Compound & Space group & Method & Average volume per atom [Å3/atom] \\
\hline
Si$_2$H$_6$BrCl & Cm, No. 8 & r²SCAN+D4 & 17 \\
HfMnFeIn & F$\bar{4}$3m, No. 216 & r²SCAN & 17 \\
Hf$_3$Ru$_3$Ge$_2$P & P$\bar{6}$2m, No. 189 & r²SCAN & 16 \\
CrZn$_2$ & P6/mmm, No. 191 & GGA-PBE & 14 \\